Simulation summary

With r2SCANh, we obtain for Ba4Zr3PbO12 (Im-3m) (-1.6% uniaxial strain along [111]) a volume of 14.8 Å³/atom.
Calculations on AsSeCl (C2/m, #12) (pressure: 1 GPa) with optB88-vdW yield a volume of 24.2 Å³/atom.